DFT results

r2SCAN meta-GGA predicts that MgZnGa [P-6m2] has a mean Bader charge (Mg) of 1.59 e, a mean Bader charge (Zn) of -0.64 e and a mean Bader charge (Ga) of -0.94 e.
r2SCAN meta-GGA predicts that Ti<sub>2</sub>Ni<sub>2</sub>Ga [P4<sub>2</sub>/mnm] has a mean Bader charge (Ti) of 1.38 e, a mean Bader charge (Ni) of -1.17 e and a mean Bader charge (Ga) of -0.42 e.
r2SCAN meta-GGA gives Sr<sub>5</sub>C<sub>4</sub>S [Cm] a mean Bader charge (C) of -0.97 e and a mean Bader charge (S) of -1.62 e.
r2SCAN meta-GGA predicts that Nb<sub>2</sub>Rh<sub>5</sub>Si [Pbam] has a mean Bader charge (Nb) of 1.47 e, a mean Bader charge (Rh) of -0.71 e and a mean Bader charge (Si) of 0.60 e.